First-principles data

formula & space group & case & theory & remark & result \\
\hline
Bi2FeAlO6 & No. 146 & ruthenium on the iron site, 1-in-4 replacement & PBEsol & not the ground state & length of lattice vector a 5.486 Å; lattice constant c 13.48 Å; average distance from the dopant site to its 6 nearest neighbors 2.018 Å; relative change in volume per atom -0.147 % \\
TiMoTe4 & - & freestanding sheet & PBEsol & - & N(E) within ~0.4 eV of E_F 0.697 states/eV per atom \\